{"compound": "SiGe", "space_group": "Pmma", "system": "Ga substituting for Si (GaSi) (site 3 of 3), 1 in 24", "method": "HSE", "calculated largest eigenvalue gap in the neighborhood of the Fermi level [eV]": 0.794, "calculated E_LUMO − E_HOMO [eV]": 0.000, "expt.": "Si0.5Ge0.5 (alloy, amorphous): optical gap 1.45 eV (film, hydrogenated a-Si,Ge:H, about 50 at.% Ge, glow discharge, Tauc plot)"}
{"compound": "Ba2PtCuZn6", "space_group": "R-3m", "system": "Cd substituting for Zn (CdZn), 1 in 18", "method": "HSE", "substitution energy E_sub [eV]": 0.09}
{"compound": "AgAuCl4", "space_group": "C2/c", "system": "sheet, 2 layers", "method": "rVV10", "remark": "doubtful", "directional harmonic mean hole mass ⟨1/mh*⟩⁻¹ [m_0]": 1.345}
{"compound": "AgAl3 (100) surface", "space_group": "P4/nmm", "system": "7.2 Å film", "method": "GGA-PBEsol", "WF [eV]": 4.17}
{"compound": "LiZrRhPb", "space_group": "F-43m", "system": "(110) surface, 6.9 Å film", "method": "r2SCAN+SOC", "surface energy [J/m2]": 1.43}
{"compound": "Sr2GeO4", "space_group": "I4/mmm", "system": "neutral O vacancy defect (VO) (next to 2 Ge), 35-atom cell", "method": "HSE", "mean outward relaxation of the nearest neighbours around the defect [Å]": -0.107, "maximum change in position of a host atom [Å]": 0.283}
{"compound": "Ca2Ni4AlSi3", "space_group": "P-4m2", "system": "neutral interstitial H atom (H_{i}), 30-atom cell, from the pure elements", "method": "r²SCAN", "formation energy [eV]": -0.18}
{"compound": "Hf2N2Se (11-20) surface", "space_group": "P63/mmc", "system": "5.4 Å film", "method": "MS-PBEl", "ionization potential (IP) [eV]": 6.14}